Computed values

| formula | system | method | remark | barrier to migrate 10 Å from its lowest site [eV] |
|---|---|---|---|---|
| extra calcium atom in amorphous hydrogenated silicon carbide (a-SiC:H) with H content of 42% | q = 0 e, averaged over the simulation cells | r2SCAN+rVV10 on r2SCAN geometries | not checked against measurements; the glass is a bond-switching model; a lower path may be missing | 2.70 |
| an extra Y atom in organosilicate glass (SiCOH) with two methyl groups to three Si | charge +1, mean over cells | HSE06 on r2SCAN geometries | not checked against measurements; the glass is a bond-switching model; charge or spin leaves the guest in some cells; a lower path may be missing; an electronic state is unsure; a saddle is unconfirmed | 4.64 |
| additional gallium atom in the amorphous AlN matrix | q = +1 e, averaged over the simulation cells | r2SCAN+rVV10 on r2SCAN geometries | not checked against measurements; a learned potential made the glass; charge or spin leaves the guest in some cells; a lower path may be missing | 3.61 |
| an extra Bi atom in amorphous Si3N4 | charge +1, mean over cells | PBEsol on r2SCAN geometries | not checked against measurements; a learned potential made the glass; the guest binds to a flaw of the glass in some cells; a lower path may be missing | 5.21 |
| extra Co atom in organosilicate low-k glass (SiCOH) with one methyl group bonded to each Si | q = 0 e, averaged over the simulation cells | HSE06 on r2SCAN geometries | not checked against measurements; the glass is a bond-switching model; charge or spin leaves the guest in some cells; an electronic state is unsure; a lower path may be missing; a saddle is unconfirmed | 2.17 |
| Mg interstitial in hydrogenated amorphous silicon (a-Si:H, 10 at.% H) | q = 0 e, averaged over the simulation cells | r2SCAN | not checked against measurements; a learned potential made the glass; a saddle is unconfirmed; charge or spin leaves the guest in some cells; may be too low, as a lower state was found | 2.09 |
| additional strontium atom in the amorphous SiO$_2$ matrix | q = +2 e, averaged over the simulation cells | HSE06 on r2SCAN geometries | not checked against measurements; a learned potential made the glass | 1.09 |
| additional beryllium atom in the amorphous Si$_3$N$_4$ matrix | q = 0 e, averaged over the simulation cells | r2SCAN+rVV10 on r2SCAN geometries | not checked against measurements; a learned potential made the glass; the guest binds to a flaw of the glass in some cells; a lower path may be missing | 3.19 |